Computed values

We ran SevenNet-0 (machine-learned potential) on MnFe₆Ge in No. 187 (+1.2% [112̄0] uniaxial strain) and found that its energy relative to the unstrained cell is -13.70 meV/atom and its uniaxial stress, positive in tension is 0.193 GPa.

We ran MEAM (force field) on 4H hexagonal silver (+2% [112̄0] uniaxial strain, lateral dimensions fixed) and found that its energy relative to the unstrained cell is 3.066 meV/atom and its uniaxial stress, positive in tension is 2.787 GPa.

We ran SCAN+rVV10 on NaAuC2 in P4/mmm (+1% biaxial strain in the (001) plane) and found that its energy relative to the unstrained cell is 0.963 meV/atom and its mean in-plane stress, positive in tension is 0.764 GPa.

We ran PET-MAD-S 1.6 (machine-learned potential) on Zr₄MoN₄ in No. 87 (ε_biax = -0.75% in the (001) plane) and found that its energy relative to the unstrained cell is 2.385 meV/atom and its mean in-plane stress, positive in tension is -4.045 GPa.

When anatase titanium dioxide in No. 141 (+2.25% [001]/[100] shear strain) is calculated with MACE-MPA-0 (machine-learned potential), the energy relative to the unstrained cell is 0.988 meV/atom and the shear stress is 1.193 GPa.

When HfRhPb in No. 62 (+0.75% [100] uniaxial strain) is calculated with MACE-MPA-0 (machine-learned potential), the energy relative to the unstrained cell is 0.258 meV/atom and the uniaxial stress, positive in tension is 0.559 GPa.

We ran SevenNet-l3i5 (machine-learned potential) on CoRu₂Sb in No. 225 (ε_biax = +3% in the (111) plane) and found that its energy relative to the unstrained cell is 19.86 meV/atom and its mean in-plane stress, positive in tension is 7.083 GPa.

When Sb₂Te₃ (antimony telluride) in No. 167 (+1% [11̄00] uniaxial strain) is calculated with r2SCAN meta-GGA, the energy relative to the unstrained cell is -1.285 meV/atom and the uniaxial stress, positive in tension is -0.120 GPa.

When CsKTi₂O₁₂I₂ in No. 5 ((001) biaxial strain, ε∥ = +2.4%, ε⊥ = 0) is calculated with PET-MAD-S 1.6+D3(BJ) (machine-learned potential), the energy relative to the unstrained cell is 7.392 meV/atom and the mean in-plane stress, positive in tension is 2.877 GPa.

When LaYO₃ (lanthanum yttrium oxide) in No. 148 (ε_biax = -1.5% in the (112̄0) plane) is calculated with PET-MAD-S 1.6 (machine-learned potential), the energy relative to the unstrained cell is 3.960 meV/atom and the mean in-plane stress, positive in tension is -2.700 GPa.

When Ag₂CdSiSe₂Te₂ in No. 42 (ε_biax = +2% in the (001) plane) is calculated with DFT (PBEsol), the energy relative to the unstrained cell is 2.937 meV/atom and the mean in-plane stress, positive in tension is 0.857 GPa.

We ran PET-OMat-S (machine-learned potential) on PuRu in Pm-3m (+2.4% uniaxial strain along [110], other dimensions held) and found that its energy relative to the unstrained cell is 5.237 meV/atom and its uniaxial stress, positive in tension is 3.530 GPa.

We ran r2SCAN meta-GGA on InGaB4As6 in Cm (-3% uniaxial strain along [001]) and found that its energy relative to the unstrained cell is 10.14 meV/atom and its uniaxial stress, positive in tension is -6.344 GPa.

We ran EAM (force field) on Pt₂AuCu₂Pd₃ in No. 12 (+1.2% [010] uniaxial strain) and found that its energy relative to the unstrained cell is 0.580 meV/atom and its uniaxial stress, positive in tension is 1.109 GPa.

When Ge₂N₂O in No. 44 (ε_biax = +1% in the (100) plane) is calculated with MACE-MPA-0 (machine-learned potential), the energy relative to the unstrained cell is 1.432 meV/atom and the mean in-plane stress, positive in tension is 1.587 GPa.

When 27H-silicon carbide (+0.5% [112̄0] uniaxial strain) is calculated with DFT (PBEsol), the energy relative to the unstrained cell is 0.371 meV/atom and the uniaxial stress, positive in tension is 2.292 GPa.